Simulation summary

- Cs4OsH6 (space group Im-3m, no. 229): r2SCAN+rVV10 closest Os–H contact distance 1.75 Å, closest Cs–H contact distance 3.03 Å
- ScAs3O9 (space group Cc, no. 9): DFT-r2SCAN electron band mass 0.66 mₑ
- La4Cu3O4Se4 (space group I-42m, no. 121): DFT-r2SCAN bulk modulus B 75 GPa
- RbCu2ICl2 (space group P2_1/m, no. 11): r2SCAN+rVV10 Bader volume averaged over Rb sites 27.2 Å^3, Bader volume averaged over Cu sites 13.2 Å^3, Bader volume averaged over I sites 41.7 Å^3, Bader volume averaged over Cl sites 29.5 Å^3